DFT results

formula; system; theory; remark; most stable charge state [e]
single interstitial Ru atom in a-HfO2; Fermi energy at midgap; PBEsol on r2SCAN geometries; "not checked against measurements; a learned potential made the glass"; 2
single interstitial Mg atom in a-In2O3; Fermi energy at midgap; HSE06 on r2SCAN geometries; "not checked against measurements; a learned potential made the glass"; 2
an extra In atom in amorphous Al2O3; Fermi level at mid-gap; HSE06 on r2SCAN geometries; "not checked against measurements; a learned potential made the glass"; 1
interstitial Cu atom in fluorinated silicate glass (SiOF) containing 7% F; Fermi energy at midgap; PBEsol on r2SCAN geometries; "not checked against measurements; the glass is a bond-switching model"; 1